Simulation summary

Within BLYP, Pb2GeTe2F2 in P-4m2 is found to have a CBM effective mass of 0.36 m0. Cu2In2S3Te in C2 (+1.2% shear strain between [100] and [010]) was studied in DFT-r2SCAN, where its E_strained − E_unstrained equals 0.373 meV/atom and its shear stress component equals 0.432 GPa. ScSbSe in P4/nmm (+4.5% uniaxial strain along [001]) was studied in DFT-HSE06, where its softest optical mode frequency at q = 0 (negative if unstable) equals 47.75 1/cm. Within DFT-HSE06, CsH in R3m is found to have a calculated direct band gap of 3.362 eV. Experiment gives CsH (Fm-3m) a band gap of 4.4 eV (at zero pressure). chalcopyrite BeSiN2 was studied in DFT-r2SCAN, where its ΔH_f equals -1.4 eV/atom. Y2ZrN3 in P-3m1 was studied in mBEEF, where its DOS within ~0.2 eV of E_F equals 0.182 states/eV per atom. Within DFT-HSE06, LuRuIn5 in P4/mmm is found to have a bulk modulus B of 81 GPa. Nb2PtAl3 in Cmmm was studied in r²SCAN+SOC, where its V/N equals 16 Å³ per atom. ZrCuSn in P6_3mc (+1% biaxial strain in the (0001) plane) was studied in MGGAC, where its calculated band-gap energy equals 0.0 eV. Within DFT-PBEsol, NbCoIrSi2 in I-4m2 is found to have a DOS within ~0.2 eV of E_F of 0.446 states/eV per atom, a modulus of rigidity (Hill average) of 98.80 GPa, a Young's modulus (Voigt–Reuss–Hill average) of 259.4 GPa, a single-crystal elastic constant C11 of 351.8 GPa, a single-crystal elastic constant C12 of 166.5 GPa and a single-crystal elastic constant C13 of 158.7 GPa. Within DFT-r2SCAN, PdAuIn4 in P4/mmm is found to have a ρ × λ parallel to the c axis of 11.20 10⁻¹⁶ Ω m². Within DFT-PBEsol, NaKO in R3m is found to have a n_∞ (orientational average) of 1.833. Within BEEF-vdW, NaLuTe2 in P-3m1 is found to have a Debye characteristic temperature from elastic data of 188.0 K. Ti8CN in Fm-3m was studied in DFT-HSE06, where its softest optical mode frequency at q = 0 (negative if unstable) equals -167.8 1/cm. As4Se4Br3Cl in Cm was studied in rVV10, where its ΔH_f equals -0.4 eV/atom. Ta4SiC2Sb in P-6m2 was studied in DFT-r2SCAN, where its DOS within ~0.2 eV of E_F equals 0.392 states/eV per atom. Within DFT-PBEsol, CsNbBr6 in R-3m (remark: doubtful) is found to have an orientationally averaged effective hole mass (harmonic average) of 2.241 m0. Y2Ga2AlSb5 in R3m was studied in DFT-r2SCAN, where its V/N equals 34 Å³ per atom. HfSiGe2O8 in Cmm2 was studied in DFT-PBEsol, where its softest optical mode frequency at q = 0 (negative if unstable) equals 76.02 1/cm, its one-third of the trace of the high-frequency dielectric tensor equals 4.470, its average lattice thermal conductivity at room temperature equals 11.11 W/m·K, its orientation-averaged phonon thermal conductivity at room temperature for isotopically pure material equals 11.25 W/m·K and its n_∞ (orientational average) equals 2.114. Within PET-OMat-S+D3(BJ) (machine-learned potential), Hg3S2Se in Cmc2_1 (remark: without LO-TO splitting) is found to have a top zone-centre optical mode of 270 1/cm. Ca2LaTaO6 in C2/m (+1.12% shear strain between [100] and [010]) was studied in DFT-PBEsol (remark: without LO-TO splitting), where its top zone-centre optical mode equals 762 1/cm. ScAuS2 in P3m1 was studied in DFT-HSE06 (remark: doubtful), where its CBM effective mass equals 0.85 m0. GaAl4PAs4 in Imm2 was studied in DFT-HSE06, where its V/N equals 22 Å³ per atom. Within DFT-HSE06, CrB-type NiB (remark: without LO-TO splitting) is found to have a top zone-centre optical mode of 799 1/cm.